- Sb6S3Se2Te4 [Cm], sheet, 2 layers: HSE06+D3 (remark: doubtful) ionization energy 5.09 eV
- triclinic ScSeS (110) [P-1, No. 2], 11.5 Å thin film: r²SCAN+SOC ionization energy 6.14 eV
- MoO2 [Fm-3m], (111) surface, 8.5 Å film: hybrid DFT (HSE06) ionization energy 6.12 eV
- orthorhombic RbSb (001) [P2₁2₁2₁, No. 19], 12.7 Å thin film: TM ionization energy 2.22 eV
- In₂HfO₅, (001)-oriented film, roughly 11 angstroms thick, using the ordered phase's crystallographic axes, outermost indium atoms replaced by scandium: DFT (PBEsol) ionization energy 5.35 eV
- rhombohedral ZnAl₄As₄Se (11-20) [R3m, No. 160], 8.0 Å thin film: rSCAN ionization energy 5.72 eV
- trigonal Rb₂NaRhBr₆ (11-20) [P-3m1, No. 164], 11.0 Å thin film: mBEEF ionization energy 6.33 eV
- HgGa4As4S [R3m], (11-20) surface, 8.0 Å film: hybrid DFT (HSE06) ionization energy 5.65 eV